Relaxed structures from a DFT study of interstitial F at the Ga core of the perfect 60° dislocation in GaAs (F-43m)

They can include metastable forms and reference structures, such as a clean host or a free molecule. Learned potentials proposed many of the starting structures, and made any amorphous part.

The defect in the dipole's cell (As288FGa288, net moment 1 μB), relaxed in r2SCAN:
577
Lattice="18.9511 -19.7375 -0.8986 22.6495 19.7375 0.508 0 0 16.0337" pbc="T T T"
As 23.001 -3.719 0.008
Ga 18.332 -2.88 -0.003
Ga 25.302 -2.876 0.006
Ga 23.172 -6.179 0.14
As 16.097 -3.754 0.086
As 20.652 -16.856 0.212
Ga 23.031 -16.023 0.209
As 23.192 -13.556 0.237
As 25.606 -10.273 0.23
Ga 20.925 -9.454 0.223
As 20.867 -6.996 0.163
As 27.955 -6.918 0.204
Ga 16.266 -6.193 0.225
As 30.338 -3.429 0.166
Ga 16.136 -16.029 0.272
As 16.279 -13.577 0.33
Ga 25.555 -12.764 0.252
Ga 18.583 -12.738 0.268
As 18.621 -10.285 0.269
Ga 27.953 -9.437 0.269
Ga 30.298 -5.989 0.266
Ga 14.069 -9.477 0.389
As 14.01 -7.056 0.393
Ga 11.644 -3.018 0.418
As 11.138 -0.643 0.387
As 11.784 -10.282 0.515
Ga 32.885 -2.761 0.485
Ga 9.472 -6.367 0.625
As 7.159 -7.046 0.731
As 9.469 -3.985 0.747
As 40.443 -0.436 0.663
As 33.599 -0.346 0.666
Ga 35.994 0.444 0.674
As 36.474 2.874 0.845
Ga 5.17 -2.854 0.879
Ga 1.211 0.445 1.05
Ga 29.957 0.929 0.969
Ga 32.143 3.979 0.987
Ga 34.443 7.051 0.964
As 5.713 -0.439 1.076
Ga 8.137 0.332 1.069
As 8.824 2.745 1.139
As 32.129 6.368 1.065
As 29.86 3.294 1.223
As 11.314 6.003 1.25
Ga 29.809 10.284 1.171
Ga 11.357 3.451 1.265
Ga 13.65 6.923 1.326
Ga 27.546 7.095 1.265
As 13.655 9.445 1.273
As 27.514 9.512 1.274
Ga 16.001 10.268 1.348
Ga 25.328 13.593 1.346
Ga 25.444 3.74 1.403
As 18.403 6.152 1.408
As 25.306 6.188 1.359
Ga 20.708 6.982 1.406
As 20.667 9.443 1.379
Ga 22.971 10.281 1.356
As 23.025 12.739 1.384
As 16.063 12.757 1.351
Ga 18.423 13.554 1.397
As 25.502 16.045 1.423
As 14.442 -0.544 1.543
As 16.249 2.835 1.462
As 23.206 2.862 1.508
Ga 18.551 3.685 1.492
As 18.626 16.019 1.456
Ga 21.001 16.865 1.466
As 28.121 -0.399 1.692
Ga 16.67 0.386 1.666
Ga 23.598 0.422 1.735
As 21.346 -0.441 1.75
As 19.514 -3.717 2.024
Ga 21.788 -2.881 1.983
As 26.593 -3.662 2.058
Ga 14.93 -2.929 2.073
Ga 28.936 -2.76 2.081
Ga 19.546 -16.018 2.225
Ga 22.042 -12.732 2.243
As 22.091 -10.268 2.23
Ga 24.421 -9.454 2.225
As 17.418 -7.013 2.229
As 24.383 -6.98 2.16
Ga 19.696 -6.171 2.16
Ga 26.708 -6.138 2.184
As 17.21 -16.879 2.263
As 19.712 -13.561 2.265
Ga 15.185 -12.725 2.349
As 29.117 -10.317 2.292
Ga 17.483 -9.458 2.278
As 31.473 -6.885 2.302
As 15.199 -10.292 2.378
Ga 12.868 -6.264 2.415
Ga 33.852 -6.129 2.449
As 12.748 -3.851 2.402
Ga 10.636 -9.518 2.544
As 34.022 -3.642 2.499
As 10.611 -7.12 2.602
Ga 36.461 -2.864 2.566
F 31.038 0.46 2.55
As 37.004 -0.435 2.689
Ga 39.38 0.424 2.679
Ga 32.925 0.744 2.731
Ga 6.072 -6.205 2.76
Ga 8.46 -3.093 2.794
As 6.157 -3.774 2.859
Ga 35.468 3.8 2.868
As 35.542 6.22 2.947
As 2.279 -0.413 3.048
As 33.159 3.127 2.984
As 9.049 -0.726 3.095
Ga 4.656 0.439 3.078
As 5.209 2.866 3.109
Ga 7.656 3.622 3.139
Ga 30.985 7.118 3.098
As 7.76 6.114 3.162
Ga 10.139 6.891 3.233
As 30.962 9.519 3.152
As 12.666 2.705 3.308
Ga 28.727 3.936 3.27
As 28.699 6.341 3.26
Ga 12.485 10.32 3.256
Ga 26.386 10.317 3.293
As 26.421 12.751 3.336
Ga 13.145 0.234 3.426
As 26.576 2.924 3.433
Ga 14.986 3.636 3.423
As 14.877 6.122 3.354
As 21.878 6.161 3.417
Ga 17.205 6.965 3.399
Ga 24.157 7.006 3.368
As 17.178 9.442 3.361
As 24.109 9.457 3.354
Ga 19.507 10.262 3.383
As 19.571 12.728 3.399
Ga 21.9 13.564 3.397
Ga 24.434 16.892 3.443
As 19.762 2.858 3.522
Ga 22.036 3.705 3.497
As 22.099 16.023 3.461
As 17.89 -0.446 3.72
Ga 20.147 0.41 3.713
Ga 27.056 0.517 3.691
As 24.828 -0.42 3.773
As 23.013 -3.705 4.017
Ga 18.332 -2.88 4.006
Ga 25.316 -2.859 4.016
Ga 23.179 -6.168 4.147
As 16.097 -3.754 4.095
As 20.652 -16.856 4.222
Ga 23.031 -16.022 4.217
As 23.192 -13.556 4.246
As 25.607 -10.273 4.239
Ga 20.928 -9.45 4.232
As 20.873 -6.99 4.172
As 27.956 -6.919 4.211
Ga 16.266 -6.194 4.233
As 30.328 -3.428 4.174
Ga 16.13 -16.031 4.28
As 16.278 -13.578 4.339
Ga 25.555 -12.764 4.261
Ga 18.583 -12.737 4.277
As 18.623 -10.283 4.277
Ga 27.953 -9.438 4.277
Ga 30.296 -5.985 4.272
Ga 14.068 -9.478 4.398
As 14.01 -7.057 4.401
Ga 11.644 -3.018 4.427
As 11.138 -0.643 4.394
As 11.783 -10.286 4.525
Ga 32.871 -2.75 4.487
Ga 9.472 -6.367 4.634
As 7.16 -7.047 4.739
As 40.445 -0.437 4.675
Ga 35.967 0.443 4.717
As 9.469 -3.985 4.756
As 33.561 -0.338 4.762
Ga 5.17 -2.855 4.888
As 36.466 2.873 4.851
Ga 34.445 7.047 4.975
As 5.713 -0.439 5.084
Ga 8.137 0.332 5.077
Ga 1.212 0.446 5.058
As 8.824 2.745 5.148
Ga 32.125 3.977 5.053
As 32.131 6.364 5.076
As 29.894 3.131 5.214
Ga 29.811 10.283 5.181
Ga 11.357 3.451 5.273
As 11.314 6.003 5.258
Ga 13.649 6.923 5.334
Ga 27.549 7.099 5.279
As 13.655 9.446 5.281
As 27.514 9.514 5.285
Ga 25.436 3.745 5.436
As 18.403 6.152 5.417
As 25.308 6.191 5.372
Ga 20.708 6.981 5.417
As 20.667 9.443 5.388
Ga 16 10.269 5.356
Ga 22.971 10.281 5.366
As 23.026 12.738 5.393
As 16.062 12.758 5.359
Ga 18.423 13.554 5.405
Ga 25.329 13.592 5.358
As 25.503 16.043 5.433
As 16.25 2.835 5.471
As 23.202 2.862 5.52
Ga 18.553 3.686 5.501
As 18.625 16.019 5.465
Ga 21.001 16.865 5.475
As 14.442 -0.544 5.552
Ga 16.67 0.386 5.676
Ga 23.615 0.421 5.732
As 21.359 -0.44 5.755
As 28.273 -0.354 5.753
As 19.517 -3.716 6.032
Ga 21.792 -2.88 5.991
Ga 30.268 0.9 6.049
As 26.602 -3.652 6.064
Ga 14.93 -2.929 6.081
Ga 28.947 -2.765 6.112
Ga 19.542 -16.018 6.233
As 22.093 -10.265 6.238
Ga 24.423 -9.45 6.232
As 17.419 -7.012 6.237
As 24.388 -6.974 6.168
Ga 19.697 -6.17 6.168
Ga 26.714 -6.133 6.19
As 17.206 -16.879 6.271
As 19.712 -13.56 6.274
Ga 22.042 -12.731 6.251
As 29.117 -10.317 6.301
Ga 17.483 -9.458 6.287
As 31.473 -6.885 6.308
Ga 15.182 -12.727 6.358
As 15.198 -10.293 6.387
Ga 12.868 -6.264 6.424
As 12.748 -3.852 6.41
Ga 33.851 -6.125 6.458
As 34.013 -3.64 6.504
Ga 10.637 -9.519 6.553
As 10.611 -7.121 6.611
Ga 36.454 -2.866 6.574
As 37.006 -0.439 6.705
Ga 39.379 0.423 6.69
Ga 6.071 -6.207 6.769
Ga 8.459 -3.094 6.803
Ga 32.57 0.734 6.777
As 6.157 -3.775 6.867
Ga 35.467 3.793 6.879
As 33.177 3.085 7.006
As 35.54 6.214 6.958
As 9.047 -0.727 7.104
As 2.28 -0.412 7.056
Ga 4.657 0.439 7.087
As 5.209 2.866 7.117
Ga 7.656 3.622 7.147
Ga 30.992 7.117 7.109
Ga 28.758 3.92 7.232
As 7.761 6.114 7.171
Ga 10.139 6.891 7.242
As 30.963 9.518 7.162
As 12.665 2.705 7.316
As 28.71 6.325 7.26
Ga 12.485 10.321 7.263
Ga 26.39 10.31 7.308
As 26.422 12.745 7.347
Ga 13.142 0.234 7.433
As 26.597 2.918 7.442
Ga 14.985 3.636 7.431
As 14.875 6.123 7.362
As 21.879 6.16 7.427
Ga 17.203 6.965 7.406
Ga 24.158 7.008 7.38
As 17.177 9.442 7.369
As 24.109 9.457 7.364
Ga 19.505 10.262 7.39
As 19.57 12.728 7.406
Ga 21.899 13.564 7.405
As 19.763 2.858 7.532
Ga 22.037 3.703 7.51
As 22.099 16.022 7.469
Ga 24.434 16.895 7.451
As 17.895 -0.445 7.726
Ga 20.156 0.411 7.719
Ga 27.046 0.499 7.713
As 24.823 -0.43 7.779
As 23.014 -3.706 8.025
Ga 18.333 -2.879 8.014
Ga 25.32 -2.866 8.025
As 16.098 -3.754 8.103
As 20.651 -16.855 8.229
Ga 23.031 -16.022 8.225
As 25.607 -10.272 8.247
Ga 20.927 -9.45 8.24
As 20.873 -6.99 8.18
As 27.956 -6.917 8.22
Ga 16.266 -6.194 8.242
Ga 23.179 -6.169 8.156
As 30.336 -3.433 8.192
Ga 16.126 -16.033 8.289
As 16.276 -13.579 8.348
As 23.192 -13.555 8.254
Ga 25.556 -12.763 8.269
Ga 18.581 -12.738 8.285
As 18.623 -10.283 8.286
Ga 27.953 -9.437 8.285
Ga 30.298 -5.989 8.282
Ga 14.067 -9.48 8.407
As 14.01 -7.058 8.41
Ga 11.643 -3.019 8.435
As 11.137 -0.645 8.401
As 11.783 -10.288 8.534
Ga 32.876 -2.74 8.5
Ga 9.471 -6.369 8.643
As 7.159 -7.05 8.748
As 40.448 -0.438 8.682
As 33.516 -0.319 8.731
Ga 35.925 0.446 8.703
As 9.468 -3.987 8.764
Ga 5.17 -2.854 8.896
As 36.464 2.87 8.862
Ga 32.132 3.967 9.044
Ga 34.441 7.044 8.985
As 5.714 -0.439 9.092
Ga 8.137 0.332 9.086
Ga 1.214 0.446 9.067
As 32.128 6.357 9.088
As 8.824 2.745 9.156
As 29.896 3.118 9.215
Ga 29.81 10.28 9.19
Ga 11.357 3.451 9.282
As 11.314 6.003 9.266
Ga 13.649 6.923 9.342
Ga 27.564 7.066 9.291
As 13.655 9.445 9.289
As 27.52 9.49 9.294
Ga 25.451 3.741 9.446
As 18.4 6.152 9.424
As 25.312 6.186 9.38
Ga 20.705 6.982 9.423
As 20.665 9.444 9.395
Ga 16 10.268 9.363
Ga 22.968 10.282 9.374
As 23.025 12.739 9.4
As 16.063 12.756 9.365
Ga 18.423 13.553 9.413
Ga 25.326 13.598 9.362
As 25.502 16.047 9.44
As 16.247 2.835 9.478
As 23.213 2.861 9.528
Ga 18.549 3.686 9.508
As 18.623 16.018 9.472
Ga 20.999 16.864 9.483
As 14.438 -0.546 9.557
Ga 16.665 0.385 9.679
Ga 23.622 0.421 9.744
As 21.363 -0.439 9.762
As 28.276 -0.359 9.771
As 19.517 -3.716 10.039
Ga 21.792 -2.879 9.999
As 26.602 -3.655 10.075
Ga 14.929 -2.93 10.088
Ga 28.947 -2.769 10.124
Ga 30.275 0.891 10.078
Ga 19.543 -16.018 10.241
As 22.093 -10.266 10.246
Ga 24.423 -9.451 10.241
As 17.419 -7.013 10.246
As 24.387 -6.975 10.176
Ga 19.697 -6.17 10.176
Ga 26.714 -6.134 10.2
As 17.207 -16.88 10.278
As 19.712 -13.561 10.281
Ga 22.042 -12.731 10.259
As 29.117 -10.317 10.309
Ga 17.482 -9.458 10.295
As 31.473 -6.887 10.318
Ga 15.18 -12.728 10.367
As 15.198 -10.294 10.395
Ga 12.867 -6.266 10.432
As 12.747 -3.853 10.418
Ga 33.852 -6.128 10.463
As 34.018 -3.644 10.508
Ga 10.635 -9.522 10.561
As 10.61 -7.124 10.619
Ga 36.454 -2.866 10.582
As 36.992 -0.436 10.69
Ga 39.372 0.424 10.689
Ga 6.071 -6.205 10.775
Ga 8.46 -3.093 10.81
Ga 32.579 0.723 10.778
As 6.157 -3.774 10.875
Ga 35.458 3.79 10.886
As 33.169 3.079 11.013
As 35.537 6.211 10.967
As 9.049 -0.726 11.112
As 2.283 -0.413 11.064
Ga 4.658 0.439 11.095
As 5.209 2.866 11.125
Ga 30.989 7.113 11.119
Ga 7.656 3.622 11.155
As 7.761 6.114 11.179
Ga 10.139 6.891 11.25
As 30.96 9.514 11.171
As 12.665 2.705 11.324
Ga 28.786 3.865 11.281
As 28.72 6.286 11.278
Ga 12.485 10.319 11.272
Ga 26.384 10.32 11.3
As 26.42 12.752 11.348
Ga 13.144 0.234 11.441
Ga 14.985 3.636 11.439
As 14.875 6.122 11.37
As 21.876 6.161 11.431
Ga 17.203 6.965 11.415
Ga 24.155 7.006 11.385
As 17.177 9.442 11.377
As 24.108 9.457 11.369
Ga 19.505 10.262 11.399
As 19.57 12.727 11.415
Ga 21.899 13.564 11.414
As 19.76 2.859 11.536
As 26.6 2.909 11.456
Ga 22.035 3.705 11.512
As 22.099 16.022 11.477
Ga 24.434 16.894 11.459
As 17.883 -0.448 11.728
Ga 20.139 0.41 11.715
Ga 27.057 0.493 11.736
As 24.827 -0.43 11.791
As 23.011 -3.708 12.033
Ga 18.33 -2.881 12.02
Ga 25.315 -2.867 12.034
As 16.095 -3.756 12.111
As 20.652 -16.856 12.237
Ga 23.031 -16.022 12.233
Ga 20.927 -9.451 12.248
As 20.872 -6.991 12.188
As 27.955 -6.919 12.229
Ga 16.264 -6.196 12.249
Ga 23.178 -6.171 12.165
As 30.333 -3.438 12.203
Ga 16.13 -16.032 12.296
As 23.192 -13.556 12.262
Ga 25.555 -12.764 12.277
Ga 18.582 -12.738 12.293
As 18.623 -10.283 12.294
As 25.606 -10.274 12.255
Ga 27.952 -9.438 12.294
Ga 30.296 -5.992 12.291
As 16.277 -13.579 12.355
Ga 14.064 -9.482 12.414
As 14.008 -7.06 12.418
Ga 11.643 -3.018 12.443
As 11.138 -0.643 12.411
As 11.78 -10.293 12.542
Ga 32.872 -2.76 12.504
Ga 9.472 -6.367 12.65
As 40.447 -0.437 12.682
As 33.544 -0.347 12.71
Ga 35.95 0.444 12.706
As 7.159 -7.046 12.755
As 9.469 -3.985 12.772
Ga 5.17 -2.854 12.905
As 36.468 2.87 12.866
Ga 32.11 3.957 13.044
Ga 34.435 7.038 12.993
As 5.713 -0.439 13.101
Ga 8.138 0.332 13.094
Ga 1.213 0.446 13.072
As 32.122 6.348 13.098
As 8.824 2.745 13.165
Ga 29.809 10.284 13.196
As 29.907 3.048 13.287
Ga 11.357 3.451 13.29
As 11.314 6.003 13.275
Ga 27.544 7.101 13.266
As 13.655 9.445 13.298
As 27.511 9.515 13.286
As 18.402 6.152 13.433
As 25.306 6.186 13.382
Ga 13.649 6.923 13.351
Ga 20.707 6.981 13.432
As 20.666 9.443 13.404
Ga 16 10.268 13.372
Ga 22.97 10.282 13.381
As 23.025 12.739 13.409
As 16.063 12.757 13.374
Ga 18.423 13.553 13.421
Ga 25.328 13.593 13.371
As 25.502 16.045 13.448
As 16.249 2.835 13.486
As 23.204 2.865 13.531
Ga 18.551 3.686 13.516
Ga 25.447 3.737 13.456
As 18.626 16.018 13.478
Ga 21.001 16.864 13.49
As 14.442 -0.544 13.568
Ga 16.67 0.386 13.69
Ga 23.573 0.421 13.724
As 21.328 -0.446 13.754
As 28.269 -0.361 13.788
As 19.512 -3.719 14.047
Ga 21.785 -2.884 14.005
As 26.594 -3.66 14.083
Ga 14.93 -2.929 14.097
Ga 28.933 -2.763 14.125
Ga 19.545 -16.019 14.25
Ga 24.422 -9.454 14.249
As 24.384 -6.979 14.185
Ga 19.694 -6.173 14.184
Ga 26.71 -6.138 14.21
As 17.209 -16.879 14.286
As 19.712 -13.561 14.29
Ga 22.042 -12.732 14.267
As 22.092 -10.268 14.255
As 29.117 -10.317 14.318
Ga 17.482 -9.459 14.303
As 17.417 -7.014 14.254
As 31.474 -6.887 14.327
Ga 15.183 -12.727 14.374
As 15.197 -10.294 14.403
Ga 12.869 -6.263 14.44
As 12.748 -3.851 14.427
Ga 30.247 0.853 14.378
Ga 33.853 -6.13 14.473
As 34.02 -3.645 14.517
Ga 10.636 -9.517 14.568
As 10.612 -7.119 14.626
Ga 36.46 -2.869 14.589
As 37.015 -0.441 14.691
Ga 39.386 0.423 14.695
Ga 32.66 0.718 14.745
Ga 6.071 -6.205 14.784
Ga 8.46 -3.093 14.819
As 6.157 -3.774 14.884
Ga 35.477 3.793 14.894
As 33.183 3.082 15.002
As 35.54 6.214 14.974
As 9.05 -0.726 15.121
As 2.278 -0.412 15.072
Ga 4.656 0.439 15.103
As 5.209 2.866 15.134
Ga 30.981 7.122 15.12
Ga 7.656 3.622 15.164
Ga 28.748 3.977 15.228
As 7.761 6.114 15.187
As 30.962 9.523 15.177
As 12.666 2.705 15.333
As 28.685 6.369 15.26
Ga 10.139 6.891 15.258
Ga 12.486 10.319 15.281
Ga 26.387 10.313 15.313
Ga 14.986 3.636 15.448
As 14.876 6.122 15.379
As 21.879 6.16 15.441
Ga 17.204 6.965 15.424
Ga 24.158 7.008 15.39
As 17.177 9.442 15.386
As 24.108 9.457 15.378
Ga 19.506 10.262 15.407
As 19.57 12.728 15.423
As 26.421 12.748 15.359
Ga 21.899 13.564 15.422
Ga 13.144 0.234 15.45
As 19.76 2.858 15.546
As 26.605 2.901 15.452
Ga 22.034 3.702 15.521
As 22.099 16.023 15.486
Ga 24.434 16.894 15.468
As 17.891 -0.446 15.743
Ga 20.15 0.411 15.732
Ga 26.919 0.438 15.678
As 24.714 -0.454 15.771
